{"formula": "tetragonal BaO2(110) with a trigonal ZrTe2(0001) overlayer", "xc": "r2SCAN+rVV10 with HSE06 band edges", "remark": "this method failed a lab check: a barrier's change between two metals on one substrate", "electron barrier height [eV]": 2.75, "hole barrier height [eV]": 1.10}
{"formula": "tetragonal MgSiAs2(101) with a cubic TiN(100) overlayer, lattice match 2", "xc": "r2SCAN+rVV10 with HSE06 band edges", "remark": "this method failed a lab check: a barrier's change between two metals on one substrate", "electron barrier height [eV]": 0.913, "hole barrier height [eV]": 0.843}